Mn3Sr4O10 in Cmce, (010)-oriented surface, O termination above Sr and Mn by r2SCAN+U -> specific surface energy 0.89 J m-2
Y10Ga3Sb3 in P-62m, (10-10) surface, ending in GaSb over 2 Y by r²SCAN -> specific surface energy 1.08 J m-2